Task: estimate the DFT (PBEsol) result for Fe₈Ga (I4/mmm).
Answer: N(E) within ~0.2 eV of EF 0.994 states/eV per atom, DOS spin polarization near EF 18.15 %, Voigt–Reuss–Hill shear modulus 97.27 GPa, E_VRH 248.8 GPa, C11 252.0 GPa and C12 151.4 GPa

Q: What does HSE06 hybrid DFT give for Sc₈Hf₂Zr (001) (P-1) (slab thickness = 13.7 Å)?
A: The N(E) within ~0.2 eV of EF is 0.922 states/eV per atom.

Task: estimate the r²SCAN+SOC result for YAu₂In (11-20) (P6₃/mmc) (slab thickness = 9.4 Å).
Answer: N(E) within ~0.2 eV of EF 0.568 states/eV per atom

Q: What does HSE06 hybrid DFT give for a (001) surface slab of Y₃Cu₂Zn₄ (ca. 8 Å thick, in the ordered crystal's own setting)?
A: The N(E) within ~0.2 eV of EF is 0.763 states/eV per atom.

Task: estimate the HISS result for the (10-10) surface of MgSc3In2 (P-3m1) (8.6 Å film).
Answer: N(E) within ~0.2 eV of EF 0.658 states/eV per atom

Task: estimate the r2SCAN meta-GGA result for NbRu₃Co₂Al₄ (110) (P4mm) (slab thickness = 8.5 Å).
Answer: N(E) within ~0.2 eV of EF 0.640 states/eV per atom

Task: estimate the HSE06 hybrid DFT result for YbHgSn (P6₃mc) (remark: doubtful).
Answer: N(E) within ~0.2 eV of EF 0.121 states/eV per atom

Q: What does HSE03 give for Ta₃Ge₂ (100) (P4/mbm) (slab thickness = 10.2 Å)?
A: The N(E) within ~0.2 eV of EF is 0.399 states/eV per atom.

Q: What does HSE06 hybrid DFT give for the (11-20) surface of MnFeCoNi (P3m1) (3.7 Å film)?
A: The N(E) within ~0.2 eV of EF is 0.186 states/eV per atom, the DOS spin polarization near EF is 35.73 % and the maximum atom-resolved spin moment is 4.209 μB.

Task: estimate the MGGAC result for the (10-11) surface of TiMo4 (R-3m) (11.0 Å film).
Answer: N(E) within ~0.2 eV of EF 0.755 states/eV per atom

Q: What does r2SCAN meta-GGA give for Sr₃Cu₄Al₂ (110) (C2/m) (slab thickness = 12.0 Å)?
A: The N(E) within ~0.2 eV of EF is 0.615 states/eV per atom.

Q: What does DFT (PBEsol) give for Zr₃Ta₂C₅ (100) (C2/m) (slab thickness = 18.7 Å)?
A: The N(E) within ~0.2 eV of EF is 0.394 states/eV per atom.

Q: What does r2SCAN meta-GGA give for Ti₄GaC₂As (11-20) (P-6m2) (slab thickness = 4.6 Å)?
A: The N(E) within ~0.2 eV of EF is 0.555 states/eV per atom.

Q: What does DFT-LDA give for a (100) film of AgAl (about 9 Å thick ({110} on the underlying cubic axes), with Ga for the outermost Al) (remark: doubtful)?
A: The N(E) within ~0.2 eV of EF is 0.367 states/eV per atom.

Task: estimate the HISS result for V (Im-3m).
Answer: N(E) within ~0.2 eV of EF 1.299 states/eV per atom and Fermi velocity averaged over the Fermi surface 5.221 10⁵ m/s

Task: estimate the r²SCAN+SOC result for Ta₄Rh₅In (P4/mmm).
Answer: N(E) within ~0.2 eV of EF 0.696 states/eV per atom

Q: What does DFT (PBEsol) give for IrCo₃Ni (R3m)?
A: The N(E) within ~0.2 eV of EF is 1.319 states/eV per atom, the DOS spin polarization near EF is -36.97 %, the Voigt–Reuss–Hill shear modulus is 129.2 GPa, the E_VRH is 330.9 GPa, the C11 is 479.3 GPa and the C12 is 175.2 GPa.

Q: What does optPBE-vdW give for ScTiCo₂ (110) (Fm-3m) (slab thickness = 8.5 Å)?
A: The N(E) within ~0.2 eV of EF is 0.739 states/eV per atom and the maximum atom-resolved spin moment is 0.002 μB.

Task: estimate the r²SCAN+SOC result for LaRhIn₂ (001) (Cmcm) (slab thickness = 4.0 Å) (remark: doubtful).
Answer: N(E) within ~0.2 eV of EF 1.464 states/eV per atom

Q: What does vdW-DF-C09 give for CuAu-type LiBi (110) (slab thickness = 11.8 Å)?
A: The N(E) within ~0.2 eV of EF is 0.361 states/eV per atom.

Task: estimate the HSE06 hybrid DFT result for VNi₃ (P6₃/mmc).
Answer: N(E) within ~0.2 eV of EF 0.506 states/eV per atom

Task: estimate the DFT (PBEsol) result for the (110) surface of CrTaC2 (P4/mmm) (4.3 Å film).
Answer: N(E) within ~0.2 eV of EF 0.675 states/eV per atom

Q: What does HSE06 hybrid DFT give for MnNi2Ga3 (P4/mmm)?
A: The N(E) within ~0.2 eV of EF is 0.248 states/eV per atom, the DOS spin polarization near EF is 11.39 % and the maximum atom-resolved spin moment is 3.795 μB.

Q: What does DFT (PBEsol) give for the (10-10) surface of Hf5In (P-62m) (4.7 Å film)?
A: The N(E) within ~0.2 eV of EF is 1.831 states/eV per atom.